DFT results

compound; space group; system; theory; γ_surf [J/m^2]
ScHfFe6; P-6m2; (0001)-oriented surface; DFT (r2SCAN); 2.15
Be4As2S; P3m1; (01-13) surface; r²SCAN+rVV10; 0.74
Na2WS4; Fd-3m; (311)-oriented surface; DFT (r2SCAN); 0.29
magnesium tetraborate (MgB4O7); Iba2; (011)-oriented surface; r²SCAN+rVV10; 0.93